Calculated properties

crystal; symmetry; case; method; remark; result
CrPO₄F; C2/c; neutral P interstitial, 28-atom cell; HSE06; -; "theoretical widest gap in the density of states around EF 3.105 eV; theoretical energy gap between occupied and unoccupied states 3.105 eV; total spin magnetic moment of the cell 13 μB; largest local magnetic moment (spin contribution) 3.720 μB"
manganese aluminum germanide; Pnma; neutral Mn-on-Ge antisite defect, 24-atom cell; r2SCAN; doubtful: the moment doesn't fit the electron count, so bands are partly filled on this k-mesh; "total spin magnetic moment of the cell 17.74 μB; largest local magnetic moment (spin contribution) 3.438 μB"
Y₃Si₄; Cmcm; -; HISS; -; N(E) within ~0.4 eV of EF 0.271 states/eV per atom
Ba₃La₄O₉; R3; P atom occupying an O lattice site (site 3 of 3), 1 in 18; PBEsol; -; energy of substitution 5.19 eV
Heusler FeCo₂Ge; Fm3̄m; Mo atom occupying a Fe lattice site, 1 in 8; r2SCAN; -; energy of substitution 0.92 eV
Pt2AgGe; C2/m; -; HISS+SOC; -; theoretical band-gap energy 0.00 eV
Ir2ZnGa; P4/mmm; -; MACE-MPA-0 (machine-learned potential); -; "C44 102.6 GPa; VRH Poisson's ratio 0.333; isotropic aggregate VP 4.696 km/s; transverse acoustic velocity vT in polycrystalline form 2.349 km/s; Debye temperature ΘD from the average sound velocity 325.7 K"
neptunium diarsenide; P4/nmm; (100) slab, 9.8 Å film; r2SCAN; -; "N(E) within ~0.2 eV of EF 0.647 states/eV per atom; spin polarization near EF 44.88 %; largest local magnetic moment (spin contribution) 3.590 μB"
VSn2; -; (0001) film, about 7 Å thick, with Pb for the outermost Sn; PBEsol; -; theoretical band-gap energy 0.00 eV
CaBiO2I; I4mm; (100) surface, 9.9 Å film; PBEsol; -; theoretical smallest direct gap 0.639 eV
fcc iridium; Fm3̄m; substitutional Co impurity, 3.7% Co; PBEsol; -; spin polarization near EF 2.71 %
MnAuZn2; I-4m2; (100) surface, 8.0 Å film; HSE12s; -; net magnetic moment μ 1.15 μB/atom
Rh₄Pt₅Zn; P4/mmm; (101) slab, 8.1 Å film; BEEF-vdW; -; WF 5.14 eV
MgNi₅; -; slab cut parallel to the (010) plane, about 11 Å thick, with Au for the outermost Ni; HSE06; -; theoretical band-gap energy 0.00 eV
PdNb2Se6; C2/m; neutral Nb interstitial, 27-atom cell; HISS; -; N(E) within ~0.4 eV of EF 0.205 states/eV per atom
V₂Au; C2/m; (001) slab, 17.7 Å film; MACE-MPA-0 (machine-learned potential); -; surface energy 1.35 J/m^2